With rVV10, we obtain for face-centered cubic Sr a magnetization M of 0.0 μB/atom. Experiment gives SmRh2 (Fd-3m) a saturation moment per atom of 0.177 μB (cubic Laves). With r²SCAN+D3, we obtain for C15 SmRh2 (remark: 4f moments left out) a magnetization M of 0.0 μB/atom. When EuS (Fm-3m) is measured, the saturation moment per atom is 3.44 μB (rock-salt). Calculations on rock-salt EuS (Fm-3m) with BLYP yield a magnetization M of 3.5 μB/atom. Calculations on lacunar spinel GaNb4S8 with B3LYP yield a magnetization M of 0.0 μB/atom. With r²SCAN, we obtain for Cr3C2 (Pnma) (remark: in its own antiferromagnetic order) a magnetization M of 0.0 μB/atom. With revPBE, we obtain for fcc Ca (Fm-3m) a magnetization M of 0.0 μB/atom. With LDA, we obtain for MgCr2O4 (Cmcm) (remark: in its own antiferromagnetic order) a magnetization M of 0.0 μB/atom. Measurements on FePd3 (Pm-3m) find a saturation moment per atom of 0.975 μB (Cu3Au type (L1_2)). Calculations on L12 FePd3 (Pm-3m) with OFR2 yield a magnetization M of 1.1 μB/atom. With vdW-DF3-opt2, we obtain for tetrahedrite Cu12Sb4S13 a magnetization M of 0.0 μB/atom. With LAK, we obtain for CsCl-type LuPd a magnetization M of 0.0 μB/atom. Calculations on D03 Fe3Ga with PBE0 yield a magnetization M of 2.2 μB/atom. With BEEF-vdW, we obtain for Sc2Co (I4/mcm) a magnetization M of 0.0 μB/atom.